Computed values

DFT-PBEsol run on tetragonal Ta4N5 (I4/m), S replacing N (5-fold site), 1 out of 20 finished: mean density of states in a window of roughly ±0.4 eV centred on EF = 0.214 states/eV per atom
DFT-PBE run on tetragonal TiRuO4 (P-421m) finished: mean density of states in a window of roughly ±0.4 eV centred on EF = 0.528 states/eV per atom, Voigt–Reuss–Hill shear modulus = 92.72 GPa, Hill-averaged Young's modulus = 245.5 GPa, single-crystal elastic constant C11 = 295.2 GPa, single-crystal elastic constant C12 = 218.6 GPa, single-crystal elastic constant C13 = 188.2 GPa
optB88-vdW run on CaPd2As2 (I4/mmm), neutral As-on-Pd antisite, 25-atom cell finished: mean density of states in a window of roughly ±0.4 eV centred on EF = 0.390 states/eV per atom
DFT-PBE run on Zr5AgSb3 (P63/mcm) finished: mean density of states in a window of roughly ±0.4 eV centred on EF = 0.658 states/eV per atom
rVV10 run on orthorhombic PtMo3Se8 (Pmm2) finished: mean density of states in a window of roughly ±0.4 eV centred on EF = 0.364 states/eV per atom
DFT-PBEsol run on ZrCuSiAs (P4/nmm), Ta substituting for Zr, 1 in 8 finished: mean density of states in a window of roughly ±0.4 eV centred on EF = 0.234 states/eV per atom
DFT-PBEsol run on tetragonal YSe (yttrium monoselenide) (I4/mmm), neutral Y vacancy, biaxially strained by -2% in the (001) plane, cell of 32 atoms finished: mean density of states in a window of roughly ±0.4 eV centred on EF = 0.422 states/eV per atom
DFT-PBEsol run on tetragonal TiTaAl6 (P4/mmm), Sn replacing Al (next to 8 Al, 2 Ta and 2 Ti), 1 out of 24 finished: mean density of states in a window of roughly ±0.4 eV centred on EF = 0.283 states/eV per atom
revPBE run on trigonal BaSrGa3Al (P3m1), La replacing Sr, 1 out of 4 finished: mean density of states in a window of roughly ±0.4 eV centred on EF = 0.592 states/eV per atom
DFT-PBE run on tetragonal AgFeAs (P4/nmm) (remark: doubtful) finished: mean density of states in a window of roughly ±0.4 eV centred on EF = 0.513 states/eV per atom
DFT (LDA) run on monoclinic Hf3As2 (C2/m) finished: mean density of states in a window of roughly ±0.4 eV centred on EF = 0.573 states/eV per atom
DFT-PBEsol run on HfZrCN (P4/mmm), neutral N interstitial, 32-atom cell finished: mean density of states in a window of roughly ±0.4 eV centred on EF = 0.229 states/eV per atom
DFT-PBEsol run on WMoAl10 (P312), In substituting for Al (site 4 of 5), 1 in 40 finished: mean density of states in a window of roughly ±0.4 eV centred on EF = 0.200 states/eV per atom
DFT-PBE run on W5MoN6 (Pmm2) finished: mean density of states in a window of roughly ±0.4 eV centred on EF = 0.495 states/eV per atom
AM05 run on tetragonal TiVFe2 (P4/mmm), Sc replacing Ti, doped with 25% scandium and biaxially strained by +1% in the (001) plane (remark: doubtful) finished: mean density of states in a window of roughly ±0.4 eV centred on EF = 0.872 states/eV per atom, spin polarization near the Fermi level = 27.87 %
vdW-DF-cx run on trigonal ZrTi2N3 (P-3m1), Nb replacing Ti, 1 out of 8 finished: mean density of states in a window of roughly ±0.4 eV centred on EF = 0.381 states/eV per atom
DFT-PBE run on CuTe2 (Pa-3), neutral Cu-on-Te antisite, 24-atom cell finished: mean density of states in a window of roughly ±0.4 eV centred on EF = 0.541 states/eV per atom
DFT-PBE run on orthorhombic ZrPtGe2 (Pmn21), neutral Zr self-interstitial, 32 atoms per supercell finished: mean density of states in a window of roughly ±0.4 eV centred on EF = 0.422 states/eV per atom
DFT-PBE run on monoclinic Co3NiSi4 (P21) finished: mean density of states in a window of roughly ±0.4 eV centred on EF = 0.366 states/eV per atom
DFT-PBEsol run on orthorhombic W3Ge2Si4 (Fmm2) finished: mean density of states in a window of roughly ±0.4 eV centred on EF = 0.173 states/eV per atom
DFT-PBEsol run on rhombohedral BaSr4 (R-3m), neutral Sr vacancy (next to 12 Sr), 35 atoms per supercell finished: mean density of states in a window of roughly ±0.4 eV centred on EF = 1.421 states/eV per atom
rev-vdW-DF2 run on monoclinic Pt2SSeTe2 (Pm), neutral Se self-interstitial, 24 atoms per supercell finished: mean density of states in a window of roughly ±0.4 eV centred on EF = 0.394 states/eV per atom
DFT (r2SCAN) run on orthorhombic Ta3NbC3Si (Immm), neutral C vacancy (next to 2 Nb and 4 Ta), 32 atoms per supercell finished: mean density of states in a window of roughly ±0.4 eV centred on EF = 0.430 states/eV per atom
PBE+D3 run on rhombohedral K4PCl (R-3m) (remark: doubtful) finished: mean density of states in a window of roughly ±0.4 eV centred on EF = 0.153 states/eV per atom
DFT-PBEsol run on body-centered cubic strontium finished: mean density of states in a window of roughly ±0.4 eV centred on EF = 1.291 states/eV per atom, direction-averaged ρλ = 30.17 10⁻¹⁶ Ω m²
DFT (LDA) run on orthorhombic TaWMo2P4 (Pmm2), B replacing P (next to 2 Mo and 4 Ta), B doping level: 6.25% finished: mean density of states in a window of roughly ±0.4 eV centred on EF = 0.371 states/eV per atom
DFT (r2SCAN) run on CoPtAl2 (P4/mmm), Ag substituting for Pt, 1 in 8 finished: mean density of states in a window of roughly ±0.4 eV centred on EF = 0.268 states/eV per atom, spin polarization near the Fermi level = 18.34 %, total spin magnetic moment of the cell = 7.189 μ_B, maximum local spin moment = 1.087 μ_B
BLYP run on W2B (I4/mcm), Ti substituting for W, under -2% of biaxial strain in the (001) plane, 1 in 16 finished: mean density of states in a window of roughly ±0.4 eV centred on EF = 0.522 states/eV per atom
DFT-PBE run on orthorhombic Hf2SiGe (Pmmm) finished: mean density of states in a window of roughly ±0.4 eV centred on EF = 0.476 states/eV per atom
DFT-PBE run on double perovskite Ba2NaOsO6, Rb replacing Ba, 1 out of 8 (remark: doubtful) finished: mean density of states in a window of roughly ±0.4 eV centred on EF = 0.343 states/eV per atom, total spin magnetic moment of the cell = 0.000 μ_B
DFT (LDA) run on InGaNSb (P3m1) finished: mean density of states in a window of roughly ±0.4 eV centred on EF = 0.204 states/eV per atom
DFT (r2SCAN) run on zeta′-Au5Sn, Sb replacing Sn, 1 out of 4 (remark: doubtful) finished: mean density of states in a window of roughly ±0.4 eV centred on EF = 0.248 states/eV per atom